First-principles data

With HSE06 on r²SCAN geometries, we obtain for an O atom (bonded to 2 In and 2 Zn at 1.90 to 2.27 Å) in amorphous indium zinc oxide with an atomic In:Zn ratio of 1:2 (defect-free, melt-quenched sample 7) (remark: such values missed their lab check; a learned potential made the glass) a quadrupole coupling C_Q of ¹⁷O of 1.54 MHz. Calculations on the Ta_Hf–Y_Hf complex in ordered Hf0.5Zr0.5O2 (Pc, No. 7) (atomically ordered alloy, global-minimum geometry for each charge state q) with DFT (r2SCAN) (remark: not checked against measurements) yield a relaxation volume (charge 0) of 3.7 Å³, a slope of the formation energy with tensile biaxial strain in the (001) plane (charge 0) of -68 meV/% and a slope of the formation energy with tensile strain under uniaxial stress along [100] (charge 0) of -22 meV/%.